α-cristobalite SiO2(101) with 4.9 single silanols per nm², band of the bend of OH bonded to Hf and Si (one mode per cell) at the reacting site before the step O-HfCl3* + MeNH2 → O-HfCl2(NHMe)* + HCl (earlier: HfCl4 binds at O-H and loses Cl as HCl), 1.6 nm² cell / rev-vdW-DF2 (remark: such values missed their lab check in r2SCAN+rVV10) / harmonic frequency: 1124 cm-1
OH-functionalized Si(111) surface with one group bonded to each top-layer Si, loss peak (mostly the O-H stretch of OH bonded to Si) in the infrared difference spectrum (after less before, reacting groups only, field normal to the surface, 20 cm-1 line width) of the step O-H* + HfCl4 → O-HfCl3* + HCl, 1.2 nm² cell / r2SCAN+rVV10 (remark: an idealized termination; the product may have lower forms) / harmonic frequency: 3766 cm-1
β-Si3N4(0001) with 6.0 NH2 and 6.0 NH per nm², band of the wag of NH2 bonded to Hf and Si (mixed with the twist of NH2 bonded to Hf and Si; the higher in wavenumber of 2 such; one mode per cell) at the reacting site before the step N-HfCl2(NH2)* + NH3 → N-HfCl(NH2)2* + HCl (earlier: HfCl4 binds at N-H and loses Cl as HCl, then NH3 replaces the grafted group's Cl with NH2, releasing HCl), 1.5 nm² cell / GGA-PBEsol (remark: such values missed their lab check in r2SCAN+rVV10) / harmonic frequency: 978 cm-1
hydroxyl-terminated monoclinic HfO₂(1̄11) with 2.3 terminal and 2.3 bridged OH per nm², band of the bend of OH bonded to two Hf (the 3rd highest in wavenumber of 3 such; one mode per cell) at the reacting site after the step O-H* + HfCl4 → O-HfCl3* + HCl, 1.3 nm² cell / GGA-PBEsol (remark: such values missed their lab check in r2SCAN+rVV10; the product may have lower forms) / harmonic frequency: 733 cm-1
clean Mo(110) surface, band of the torsion of CH3 bonded to three Mo (one mode per cell) at the reacting site after the step GaMe3 → GaMe2* + Me*, 1.1 nm² cell / GGA-PBEsol (remark: such values missed their lab check in r2SCAN+rVV10; the product may have lower forms) / harmonic frequency: 466 cm-1
a-InGaZnO₄ surface at a coverage of 6.9 OH/nm², band of the symmetric C-H stretch of CH3 bonded to Al (2 modes per cell) at the reacting site before the step O-H* + O-AlMe2* → (O)2AlMe* + CH4 (earlier: AlMe3 monomer binds at O-H and loses Me as CH4), 1.2 nm² cell / GGA-PBEsol (remark: such values missed their lab check in r2SCAN+rVV10; one small patch, and a learned potential made the glass) / intensity-weighted ⟨ν̃_harm⟩: 2914 cm-1
theta-Al2O3 (C2/m), Hf on Al's site next to interstitial H, charge -1, Cs symmetry, local vibrational mode: the 2nd highest of 3 / HSE06 at r2SCAN's lattice / harmonic frequency calculated in the 100-atom host supercell with one k-point: 1469 cm-1
cubic yttrium sesquioxide (Ia3̄), hydrogen-vacancy pair (Hᵢ–V_Y), charge -2, C1 symmetry, further mode above the host's phonon bands: the only one, largest on an O with 3 Y as neighbours / r²SCAN / harmonic vibrational frequency: 644 cm-1